With r2SCAN, we obtain for Ti on Al's site next to Y on Al's site in α-Al2O3 (R-3c) a lowest calculated energy vs. the NN pair (charge +1, separation 3.85 Å) of 0.28 eV.

With r2SCAN with HSE06 band edges, we obtain for a Cl substitutional on O in ZrSi2O6 (C2/c, No. 15) (at (0.14, 0.26, 0.21), Wyckoff 8f) (remark: further charges may be stable) a (+/0) defect level above the top of the valence band of 4.64 eV and a donor ionization energy (+/0) of 2.15 eV.

With r2SCAN with HSE06 band edges, we obtain for V on Cu's site in BaSrCu2Se2F2 (P4mm) a number of singly occupied orbitals in the +2 charge state of 2, a number of singly occupied orbitals in the +1 charge state of 3, a number of singly occupied orbitals in the 0 charge state of 4 and a number of singly occupied orbitals in the -1 charge state of 5.

With r2SCAN, we obtain for the (1 1 1) face of double perovskite Ba2LuIrO6 (outermost layer Lu, subsurface BaO3 and, on the other side, outermost layer BaO3, subsurface Ir) a surface energy averaged over both terminations of 1.70 J/m² and a mean tensile surface stress averaged over in-plane directions of 0.9 N/m.

With HSE06, we obtain for interstitial H in Cu6SnWS8 (F-43m) a (+/-) defect level above the top of the valence band of 1.23 eV and a (+/-) defect level below the bottom of the conduction band of 0.37 eV.

With r2SCAN, we obtain for the (11-20) face of Mn3FeSi4 (R3, No. 146) (outermost layer Si, subsurface MnSi) a WF of 4.87 eV.

Calculations on a Sn–Be defect pair (Sn_{Ga}–Be_{Ga}) in monoclinic gallia with HSE06 yield a net spin moment at charge +1 of 1 μB and a net spin moment at charge 0 of 0 μB.

Calculations on a Ca vacancy defect in Ca4P6O19 (P-1, No. 2) (Wyckoff 2i, x = 0.19, y = 0.01, z = 0.63, growth conditions giving the defect its lowest formation energy) with r2SCAN with HSE06 band edges (remark: further charges may be stable) yield a charge-state 0 formation energy (EF at the VB maximum) of 4.25 eV, a charge-state -1 formation energy (EF at the VB maximum) of 4.72 eV and a charge-state -2 formation energy (EF at the VB maximum) of 7.26 eV.